DFT results

Sn3S4Se2 in C2/m, 2D sheet, 1 layer by rVV10 -> ionization potential 6.22 eV